DFT results

Calculations on Zn substituting for Sn in L12 Pd3Sn [Pm-3m] (1 in 8) with PBEsol (remark: doubtful) yield a substitution energy E_sub of 1.0 eV.
Calculations on a substitutional Pt impurity at the Ni site (Pt_Ni) (4-fold site) in orthorhombic Y2IrNi3Ga4 [#21] (1 in 9) with MACE-MPA-0 (machine-learned potential) yield a substitution energy E_sub of -1.0 eV.